Calculated properties

crystal; symmetry; case; functional; remark; result
metal-insulator-metal stack (amorphous Ta₂O₅, TiN(001) electrodes, O excess of 5.2 atoms/nm²); -; "N on O's site (2.0 Å into the amorphous Ta2O5 from the electrode's outer plane; nearest its centre are N at 0.0 Å, Ti at 1.8 Å and Ta at 1.9 Å) in a stack"; PBEsol on r²SCAN geometries; "atoms' shifts narrowly missed their lab check; one small model of the interface"; "defect-induced Ti 2p BE shift in the initial-state approximation (one atom, 1.8 Å from the defect center) -0.95 eV; defect-induced Ta 4f BE shift in the initial-state approximation (one atom, 1.9 Å from the defect center) -0.53 eV; defect-induced O 1s BE shift in the initial-state approximation (one atom, 2.6 Å from the defect center) -0.11 eV; defect-induced N 1s BE shift in the initial-state approximation (one atom, 2.8 Å from the defect center) -0.09 eV; defect-induced O 1s BE shift in the initial-state approximation (one atom, 2.9 Å from the defect center) -0.09 eV; defect-induced N 1s BE shift in the initial-state approximation (one atom, 2.9 Å from the defect center) -0.11 eV"
O DB (two Hf backbonds) + H near the a-HfO₂/ML-WS₂ interface; -; within non-crystalline HfO₂, 1.5 Å from interface no. 2; r²SCAN+rVV10; "one site in one model; a lower structure may be missing; not checked against measurements"; "energy gain on capture of a free H atom (positive if bound) without change of the charge state 0 4.95 eV; ΔE_b (positive if bound) vs. a free H atom, E_F = E_v of monolayer WS₂ 4.80 eV; energy to remove the bound H as a free atom, with E_F at mid-gap in monolayer WS₂ 3.94 eV; binding energy (positive if bound) relative to a free H atom, Fermi level at the CBM of monolayer WS₂ 3.08 eV"
m-zirconium(IV) oxide; -; La–H defect pair (La_Zr–Hᵢ), charge -1, spin 1/2, about C1 symmetry, nucleus: Zr with 7 O at 2.04 to 2.26 Å, 3.34 Å from the atom with the most spin; r²SCAN on HSE06 geometries; this charge is never the stable one; ∫(ρ↑ − ρ↓) dV over the atom's Voronoi cell 0.055 electrons
the transition state of the gas-phase abstraction Al(C2H5)3 + CF3 → Al(CH3CH)(C2H5)2 + CHF3; -; doublet path; ωB97X-D3(BJ); -; "magnitude of ν_imag 1182 cm-1; q_Hirshfeld (first reactant fragment) -0.03 e; summed atomic spin populations Σρ_spin of the reactant 1 fragment 0.45"
HfZrO₄ (hafnium zirconate); P1̄; Ta in an interstitial position (Taᵢ), alloy with an ordered atomic arrangement; r²SCAN with HSE06 band edges; a lower state may be missing; lowest stable net charge -1 e
GaN (gallium mononitride); -; F–In defect pair (F_N–In_Ga), charge +1, spin 1/2, about Cs symmetry, nucleus: N with 3 Ga at 1.92 to 1.93 Å and 1 In at 2.12 Å, 2.12 Å from the atom with the most spin, mean of 2 alike; HSE06 hybrid DFT; this charge is never the stable one; "¹⁴N isotropic hyperfine coupling constant 18.1 MHz; axial part b of the ¹⁴N hyperfine interaction (A∥ = a_iso + 2b) 2.96 MHz; ¹⁴N quadrupole coupling constant e²qQ/h -0.23 MHz; asymmetry of the EFG tensor 0.48; ∫(ρ↑ − ρ↓) dV over the atom's Voronoi cell 0.060 electrons; l = 0 projected spin population in the atom's PAW sphere 0.006 electrons"
interstitial nitrogen near the interface of SiO₂ on Si₃N₄; -; 1.7 Å into the amorphous SiO2 from interface 1, bonded to 3 Si at charge +1, bonded to 2 Si at charge -3, Fermi level at the VBM of amorphous Si3N4, against N2 molecules; r2SCAN meta-GGA; "one site in one model; a lower electronic state wasn't relaxed; includes a wider rearrangement of the stack; the defect moves or rebonds away from this site; not converged with the cell's size; not checked against measurements"; defect formation energy E_f for q = +1 4.39 eV
dissociation of adsorbed Ir(acac)(CO)₂ into Ir(CO)₂* and acac* on iridium(111) bearing a CH₃ precoverage of 6.2 nm⁻²; -; 1.61 nm² cell, acac: acetylacetonate; rev-vdW-DF2; "this method missed its lab check on clean surfaces' barriers; DFT didn't follow the whole path"; "energy barrier for the surface reaction from the adsorbed initial state 1.94 eV; transition-state energy relative to the gas-phase reactant 0.24 eV; E_TS(covered) − E_TS(clean), both relative to the gas phase 2.06 eV"
a-SiO₂ (4.1 OH/nm²); -; "reaction O-H* + O-Pd(acac)* → (O)2Pd* + Hacac (later ligand exchange; following O-H* + Pd(acac)2 → O-Pd(acac)* + Hacac; the grafted Pd is bonded to one O and one OH of the surface), simulation cell of area 1.45 nm²"; r²SCAN+rVV10; "one patch of a glass that a learned potential made; charges from the smooth valence density"; "Bader charge on the reacting H atom in the transition state 0.68 e; Bader charge on the reacting Pd atom in the transition state 0.95 e"
O_i at the SiO₂/GaN interface for both polarities of GaN; -; 3.0 Å into the GaN from interface 1, the Ga face, (0001), of GaN against SiO2, bonded to 4 Ga at charge +2, bonded to 3 Ga + 1 N at charge 0; HISS; "one site in one model; shallow levels aren't counted; includes a wider rearrangement of the stack; the defect moves or rebonds away from this site"; "charge state with minimum formation energy at the GaN VBM 2 e; stable defect charge state at E_F = E_C of GaN 0.00 e"
amorphous In-Zn-O with In:Zn = 5:1; -; "In atom (bonded to 5 O; to 6 O without the defect; 2.47 Å from the defect) at an O vacancy with one H 2.8 Å away (charge -1; as H on metal; the missing O was bonded to 2 In and 1 Zn; the metals nearest to the vacant site are In at 1.8 Å, Zn at 1.9 Å, In at 2.5 Å, Zn at 2.7 Å and In at 3.6 Å)"; r2SCAN meta-GGA; "not checked against measurements; a learned potential made the glass; it may ionize in a larger cell; metals trap two of the electrons, and in HSE06 such forms are almost never as stable as charge +1; without the cell's charged background, about 0.2 eV higher per unit of positive charge; with the core hole its sign may differ"; "initial-state In 1s core-level shift (CLS) from the mean In binding energy in the defect-free film 0.18 eV; defect-induced initial-state shift in the In 1s binding energy of the same atom 0.64 eV"
amorphous In-Ga-O with In:Ga = 1:5; -; "O atom (bonded to 4 Ga; to 3 Ga without the defect; 2.81 Å from the defect) at an O vacancy holding one H (charge +1; as H on metal; the missing O was bonded to 1 In and 2 Ga; nearest metals Ga at 1.7 Å, Ga at 1.8 Å, In at 2.6 Å, Ga at 3.3 Å and In at 3.7 Å)"; r2SCAN meta-GGA; "not checked against measurements; a learned potential made the glass; without the cell's charged background, about 0.2 eV higher per unit of positive charge; with the core hole its sign may differ"; "initial-state O 1s core-level shift (CLS) from the mean O binding energy in the defect-free film 0.59 eV; defect-induced initial-state shift in the O 1s binding energy of the same atom 0.58 eV"
amorphous In-Ga-Zn oxide (In:Ga:Zn = 1:3:6); -; "O atom (of a hydroxyl; neighbours Zn at 1.99 Å (which has 4 O), Zn at 2.01 Å (4 O), Zn at 2.04 Å (4 O); H at 0.971 Å; 0.97 Å from the defect) at interstitial H (charge +1; as a hydroxyl; nearest metals Zn at 2.5 Å, Zn at 2.5 Å, Zn at 2.6 Å, Ga at 3.1 Å and In at 3.6 Å), 1 eV broadening, energy scale calibrated to ZnO's measured peak"; r²SCAN with a full core hole; "such values missed their lab check; a learned potential made the glass; includes a lasting rearrangement of the glass"; "onset energy of the oxygen K-edge NEXAFS spectrum at the 0.25 Mb level 534.00 eV; spectral centroid E_c of the oxygen K-edge absorption in the range 528 to 548 eV 539.60 eV; photon energy of the 1st of 3 absorption maxima at the oxygen K edge 536.0 eV; hν at the 2nd of 3 O K-edge absorption maxima 538.1 eV; O K-edge absorption peak energy (3rd of 3 peaks) 546.6 eV"
Rh(hfac)(CO)₂* → Rh(hfac)(CO)* + CO* step on a rhodium(211) surface precovered with 10.1 hydrogen atoms per nm²; -; 1.78 nm² cell, hfac: hexafluoroacetylacetonate; optB88-vdW//rev-vdW-DF2; "the same calculation in rev-vdW-DF2 missed its lab check on clean surfaces' barriers; it binds differently on the clean surface"; E_TS(covered) − E_TS(clean), both relative to the gas phase 1.02 eV
Co(CH₂CHCH₂)(CO)₃* dissociation to Co(CO)₃* + CH₂CHCH₂* on Si-precovered CoSi(100) (Co/Si termination, 14.1 Si adatoms nm⁻²); -; A = 1.56 nm²; optB88-vdW//rev-vdW-DF2; "the same calculation in rev-vdW-DF2 missed its lab check on clean surfaces' barriers; the barrier may be far too high, as the path may not begin at the reactant's lowest pose; the surface itself rearranges; DFT didn't follow the whole path"; transition-state energy relative to the gas-phase reactant 0.06 eV
Mo(CO)₆ on 4H-SiC(0001) terminated by one H atom per surface Si atom; -; undissociated, 1.02 molecules/nm²; r²SCAN+rVV10; -; nearest nonbonded approach of adsorbate O to surface H 2.79 Å
sapphire (aluminum(III) oxide); -; Ge–La defect pair (Ge_Al–La_Al), charge +2, spin 1/2, about C1 symmetry, nucleus: O with 3 Al at 1.87 to 1.94 Å, 1 O at 2.09 Å and 1 La at 2.21 Å, 2.09 Å from the atom with the most spin; HSE06 hybrid DFT; -; "¹⁷O principal hyperfine coupling constant (smallest in magnitude) -14.9 MHz; ¹⁷O principal hyperfine coupling constant (middle by magnitude) -15.5 MHz; largest-magnitude principal value of the ¹⁷O hyperfine tensor -198 MHz; core-polarization contribution to the ¹⁷O isotropic hyperfine coupling constant 50.9 MHz"
NiSi₂ (nickel disilicide); Fm3̄m; Na diffusion by exchange with a vacancy, Si-site species + V_Si pair, chemical-potential range cut off by elemental precipitation or spontaneous vacancies, stability against other compounds not imposed; PBEsol on r²SCAN geometries; "the same calculation in r2SCAN missed its lab check; diffusion in real samples may be far faster"; "diffusion activation energy at the equilibrium vacancy concentration under Ni-rich conditions 1.35 eV; diffusion activation energy at the equilibrium vacancy concentration under Si-rich conditions 2.02 eV"
MFM capacitor at V = 0 (film: Pca21 Hf₀.₅Zr₀.₅O₂ (001), both electrodes: TiN (111) with Ti termination); -; ordered-alloy film 8 cation planes thick, rock-salt TiN strained to match it, abrupt single-domain model, polarization from the cubic fluorite reference, top interface with Nb taking the metal sites of the electrode's first plane, P pointing away from the top interface; RPBE on r²SCAN+rVV10 geometries; "not checked against measurements; the film became distorted at an interface"; through-thickness electric field in the film (positive along P, negative against it) -3.1 MV/cm
Ge(100)-(2×1) with OH-Ge-Ge-H dimers, all oriented the same way along the row; -; "reaction O-H* + Si2Cl6 → O-Si(SiCl3)Cl2* + HCl (first ligand exchange; SiCl3 = trichlorosilyl), surface supercell of 1.28 nm²"; transition-state theory on RPBE//r²SCAN+rVV10; "r2SCAN+rVV10 missed its lab check on barriers; a barrierless path may exist; a lower path may exist; this method's largest rise lies between other states"; "log10 r (r in s⁻¹ per free site), from the gas phase at 1 Torr and 100 °C -10.7; log10 r (r in s⁻¹ per free site), from the gas phase at 1 Torr and 200 °C -8.6; log10 r (r in s⁻¹ per free site), from the gas phase at 1 Torr and 300 °C -7.2; log10 r (r in s⁻¹ per free site), from the gas phase at 1 Torr and 400 °C -6.1"
interstitial B at the coincidence interface of NiAl(110) with N-terminated wurtzite AlN(000-1); -; one solute atom per 0.93 nm², matched at 8:11 surface cells, rotated by 12.4°, AlN strained by 3.7% and -2.7%; DFT (PBEsol); "the same calculation in r2SCAN missed its lab check; an idealized interface, with no sites tried inside the AlN; the fracture surfaces are metastable; the conductor would break within itself first"; change in Griffith work of interfacial separation per solute atom (Rice-Wang, negative if embrittling), solute on the NiAl fracture surface -0.29 eV
Ge_2O≡Ge dangling bond near the Ge(001)/Al₂O₃ interface; -; 0.9 Å into the Ge from interface 1, the upper (001) face of Ge against Al2O3, total charge +1, reaction: Ge-H → bare Ge + H in a nearby bond; r2SCAN meta-GGA; "one path at one site in one model; the bonds that change differ from those named; an end point may not be fully relaxed; only H's modes are counted; not checked against measurements"; "ΔE_ZPE‡ (forward, H) -0.063 eV; change in forward barrier height due to zero-point energy, deuterated -0.045 eV; zero-point energy correction to the reverse barrier for hydrogen -0.052 eV; zero-point contribution to the barrier of the back reaction with deuterium -0.037 eV; zero-point energy of the products minus that of the reactants, with hydrogen -0.011 eV; change in reaction energy due to zero-point energy, deuterated -0.008 eV"
F⁻-induced scission of the Zr–O bond of Zr(OSiH₃)₂(OH)-OSiH₃ (a model cluster for Zr silicate) in water; -; extra explicit waters: 3, etchant: 1 M, path: new group binds to the metal first; LC-ωPBE-D3(BJ)/SMD//B3LYP-D4; "this method missed its lab check; includes the metal's uptake of water; the metal may hold too few waters; forms with a further bridge, which can be much lower, were left out"; product-complex free energy at 25 °C, referenced to the free reactants -23.5 kJ mol⁻¹
Ta(110) with no preadsorbed species; -; "band of the skeletal bend at CH bonded to two C and Ru (the lower in wavenumber of 2 such; 2 modes per cell) at the reacting site after the step RuCp2 → Ru(C5H5)* + C5H5*, simulation cell of 1.2 nm²"; DFT (PBEsol); "such values missed their lab check in r2SCAN+rVV10; the product may have lower forms"; ω_harm (intensity-weighted mean) 564 cm-1
short-circuit capacitor model of (001) Hf₀.₅Zr₀.₅O₂ in the monoclinic P21/c structure, contacted on both sides by TaN(111) with Ta termination; -; 8 cation planes thick, ordered alloy, clamped to the polar phase's lattice, twofold axis a along the polar phase's long axis, rock-salt TaN strained to fit the film, abrupt single-domain model; RPBE on r²SCAN+rVV10 geometries; not checked against measurements; absolute value of the out-of-plane field E_z in the film 0.0 MV/cm
a Si dangling bond (backed by two Si and one O) with added NH2 near the interface of HfO2/SiO2 on Si(001); -; 0.5 Å into the Si from interface 4, the lower (001) face of Si against SiO2; HSE06 hybrid DFT; "one site in one model; the site was built around H, so may be tight; a lower structure may be missing; its depth differs with its charge; not checked against measurements"; "E_bind (>0 = bound) relative to free NH₂•, charge 0 before and after 4.27 eV; binding energy (bound if positive) w.r.t. the free NH₂ radical, p-type limit with E_F at the VBM of Si 4.03 eV; binding energy (positive if bound) relative to a free NH₂ radical, Fermi level at mid-gap of Si 4.27 eV; binding energy relative to an isolated NH₂ radical (positive if bound), E_F at the Si conduction-band minimum 4.24 eV"
alpha-quartz GeO2; P3121; Y on Ge's site next to interstitial H, charge +1, spin 1/2, about C1 symmetry, nucleus: H with 1 O at 0.99 Å, part of the defect, 2.55 Å from the atom with the most spin; HSE06 hybrid DFT; a lower, rearranged state exists; "¹H A-tensor principal component of least magnitude -3.93 MHz; intermediate-magnitude principal value of the ¹H hyperfine tensor -4.18 MHz; strongest principal component of the ¹H hyperfine interaction 8.38 MHz"
the gas-phase dissociative ionization e⁻ + SeMe(NEt2) → Se(NEt2)⁺ + CH3 + 2 e⁻; -; -; CCSD(T)//ωB97X-D3(BJ); not checked against measurements; reaction threshold energy from thermochemistry at 0 K 9.60 eV
bare Si(111)-(2×2) with adatoms and rest atoms, with adsorbed NH₂; -; undissociated, 0.65 molecules/nm²; RPBE-D3//r²SCAN+rVV10; "the same calculation in r2SCAN+rVV10 missed its lab check; the gap nearly closes, so it's sensitive to the cell and method"; adsorption energy, defined as E(adsorbate/surface) − E(surface) − E(free adsorbate) -3.33 eV
slab model of the monoclinic Hf₀.₅Zr₀.₅O₂ (001) surface (P21/c, free-standing, 6 cation layers); -; planes alternating Hf and Zr, 2×1 in-plane supercell, unpassivated, 2 Sm substituting Hf plus 1 O vacancy per 53 Å² surface cell, dopants in the second cation layer from the lower-vacuum-level face of the undoped film; LDA on r²SCAN+rVV10 geometries; not checked against measurements; "solution energy of Sm taking up bixbyite Sm₂O₃ and giving off monoclinic HfO₂ 0.423 eV per Sm; Δ(ΔE_vac) on doping (higher minus lower vacuum-level face of the undoped film) 0.63 eV"
gaseous WF5(NH2); -; name: amidopentafluorotungsten; binary-encounter-Bethe (BEB) theory on G0W0 levels//ωB97X-D3(BJ); not checked against measurements; "total cross section for ionization by electron impact at 12 eV 0.0122 Å²; total cross section for ionization by electron impact at 15 eV 0.247 Å²; total cross section for ionization by electron impact at 20 eV 2.03 Å²; total cross section for ionization by electron impact at 30 eV 5.87 Å²; total cross section for ionization by electron impact at 50 eV 9.93 Å²; total cross section for ionization by electron impact at 70 eV 11.6 Å²"
AlN (aluminium nitride); -; C–Sc defect pair (C_N–Sc_Al), charge +3, atom: Al with 4 N at 1.81 to 2.34 Å and 1 C at 2.00 Å, 2.0 Å from the defect; r2SCAN meta-GGA; -; "ground-state Bader charge of Al 2.38 e; defect-induced change in the Bader charge on aluminum -0.02 e"